ferroelectric LiTaO3 [R3c], +1.12% shear deformation between [0001] and [11-20]
functional: r²SCAN
mean electron mass: 1.03 electron masses

Ru [Fm-3m], -1% biaxial strain in the (111) plane
functional: GFN1-xTB (tight binding)
energy relative to the unstrained cell: 4.190 meV/atom
mean in-plane stress, positive in tension: -5.627 GPa

YAu2InAl [P4/nmm]
functional: GGA-PBEsol
remark: doubtful
density of states within about 0.2 eV of the Fermi level: 0.433 states/eV per atom

CsNa2TaTeSe3 [Cm]
functional: SevenNet-0+D3(BJ) (machine-learned potential)
remark: doubtful: it relaxed to a cell whose proportions differ from the given one's by over 8%
volume: 31 Å³ per atom

NaSeO4 [P-1]
functional: MACE-MPA-0+D3(BJ) (machine-learned potential)
energy of formation: -1.1 eV per atom

Fe6CoMn2Ni3 [P4mm], on the lattice of Fe6CoPt2Ni3
functional: r²SCAN
density of states within about 0.4 eV of the Fermi level: 0.721 states/eV per atom
spin polarisation near the Fermi level: -48.17 %
largest spin moment on one atom: 3.416 μB

LaLu2TaO7 [Cmcm], +1.5% biaxial (001) strain at constant perpendicular cell length
functional: r²SCAN0
theoretical smallest direct gap: 6.419 eV
median energy of the optical transitions: 11.59 eV

BaLa2Nb2O9 [I4/mmm], +1% strain applied along the [100] axis
functional: r²SCAN
energy relative to the unstrained cell: 1.073 meV/atom
uniaxial stress, positive in tension: 2.544 GPa

BaCr2O5 [Pmmn]
functional: DFT-LDA
largest spin moment on one atom: 1.712 μB

PtNi3Cu2 [P-3m1]
functional: GGA-PBEsol
energy of formation: 0.0 eV per atom

Cu5SnPb [P4/mmm]
functional: GGA-PBEsol
energy of formation: 0.2 eV per atom

AgGe2Te3 [C2/c]
functional: r²SCAN
lattice constant a: 7.236 Å
lattice constant b: 12.49 Å
lattice constant c: 7.222 Å
density: 6.873 g/cm³
mean distance to the nearest neighbour: 2.900 Å
β of the conventional cell: 109.7 °